We ran HISS on the (001) surface plane of orthorhombic Ir<sub>5</sub>Rh<sub>4</sub> (Immm) (5.7 Å film) (remark: doubtful: it includes the strain energy of another functional's geometry) and found that its surface energy γ is 3.44 J/m².
When the neutral V<sub>Cr</sub> defect in cubic Cr<sub>4</sub>AlTe<sub>8</sub> (F-43m) (26-atom cell, from the pure elements) is calculated with SCAN+rVV10 (remark: doubtful: it includes the strain energy of another functional's geometry), the E<sub>form</sub> is 2.48 eV.
When the (10-11) surface of W7Co6 (R-3m) (4.1 Å film) is calculated with r²SCAN, the density of states N(E) averaged over approximately E<sub>F</sub> ± 0.2 eV is 1.366 states/eV per atom.
When the (110) surface plane of tetragonal Ta<sub>4</sub>Ir (I4/m) (10.1 Å film) is calculated with r²SCAN, the density of states N(E) averaged over approximately E<sub>F</sub> ± 0.2 eV is 0.985 states/eV per atom.
We ran PET-MAD-S 1.6 (machine-learned potential) on triclinic Cu<sub>8</sub>GaAl<sub>2</sub> (P-1) (remark: without LO-TO splitting) and found that its highest optical phonon frequency at Γ is 327 1/cm.
When Co4Pt3Pd2Ni (P4/mmm) is calculated with MACE-MPA-0 (machine-learned potential), the volume is 13.5 Å³/atom.
We ran PET-OMat-S (machine-learned potential) on the (001) surface plane of orthorhombic NbNi<sub>4</sub> (Imma) (12.2 Å film) and found that its surface energy γ is 2.20 J/m².
When orthorhombic B<sub>4</sub>PN<sub>3</sub> (Imm2) is calculated with M06-SX, the harmonic mean of the directional hole effective masses is 0.764 m0.
When the Ti<sub>W</sub> defect in tetragonal tungsten(VI) oxide (P4/ncc) (1 in 8) is calculated with MS-PBEl (remark: doubtful: it includes the strain energy of another functional's geometry), the substitution energy E<sub>sub</sub> is 1.30 eV.
When the Rh<sub>Zn</sub> defect in spinel zinc gallate (Fd-3m) (1 in 4) is calculated with r²SCAN, the cell length a is 8.388 angstrom, the ⟨d⟩ from the doped site to its 4 NNs is 2.084 angstrom and the atomic volume change ΔΩ/Ω<sub>0</sub> is 2.177 %.
When the (11-20) surface of MgPb3S2Se2 (R3m) (8.2 Å film) is calculated with HISS+SOC, the calculated electronic band gap is 1.96 eV.
When the In<sub>Al</sub> defect (12-fold site) in tetragonal CoAg<sub>2</sub>Al<sub>2</sub> (I4mm) (1 in 10) is calculated with PET-OMat-S (machine-learned potential), the substitution energy E<sub>sub</sub> is 0.50 eV.
When the (110) surface plane of orthorhombic Zr<sub>3</sub>GaN (Cmcm) (6.4 Å film) is calculated with GGA-PBEsol, the density of states N(E) averaged over approximately E<sub>F</sub> ± 0.2 eV is 1.020 states/eV per atom.
When the neutral V<sub>Ni</sub> defect (site 2 of 4) in tetragonal Ti<sub>2</sub>Ni<sub>9</sub>Sb (P4/mmm) (48-atom cell, from the pure elements) is calculated with PET-OMat-S (machine-learned potential), the E<sub>form</sub> is 2.01 eV.
When CrCo2 (Cmcm) is calculated with WC, the calculated electronic band gap is 0.00 eV.
When the (11-20) surface of NiAs-type TiSe (P63/mmc) (5.0 Å film) is calculated with WC, the work function Φ is 3.86 eV.